DFT results

r²SCAN run on Li₃Ga₃Te₂S₄ in I4̄2d finished: density = 3.71 g/cm³, energy relative to competing phases = 29 meV atom⁻¹, atomisation energy per atom = 3.48 eV/atom
r2SCAN+rVV10 run on Im-3m Fe(110) on R-3c GaF3(10-14) (remark: this method failed a lab check: work of separation) finished: work of separation per unit area = 1.53 J/m²
r2SCAN+rVV10 run on V₆CN₂ in P312 finished: −ΔE for reaction with Mg(s) = 0.00 eV per Mg atom, weight gain in the first step of magnesium uptake = 0.0 %
r2SCAN+rVV10 with HSE06 band edges run on orthorhombic LaInO₃ (100)/cubic PbTe (110) heterostructure finished: valence band offset ΔE_v (positive if lower in PbTe) = -2.57 eV, conduction band offset ΔE_c (positive if lower in PbTe) = 1.40 eV
r2SCAN+rVV10 run on Cr(110) on HfO2(100) (polar orthorhombic hafnia structure) (remark: this method failed a lab check: a work of adhesion's change between two substrates) finished: interface separation energy = 2.25 J/m², W_ad (capped at 2γ_metal) = 2.25 J/m², contact angle (CA) = 106 degrees
r2SCAN+rVV10 run on Fm-3m SrS(100) on P-3m1 BaMg2P2(10-11) finished: work of separation per unit area = 0.864 J/m², minimum distance across the interface d_min = 2.53 angstrom, potential step due to the interface dipole = -0.254 eV
r2SCAN with HSE06 band edges run on film of ScSi on InAs (100) (remark: this method failed a lab check: a barrier's change between two contacts on one III–V crystal; this method failed a lab check: a barrier's change between two nitrides or other such compounds on Si or Ge) finished: Φ_Bn = -0.465 eV, Φ_Bp = 0.714 eV
r2SCAN+rVV10 run on tetragonal MgF₂ (100) covered by cubic CdF₂ (110), lattice match 2 finished: work of separation per unit area = 0.721 J/m², minimum distance across the interface d_min = 1.92 angstrom, potential step due to the interface dipole = -1.72 eV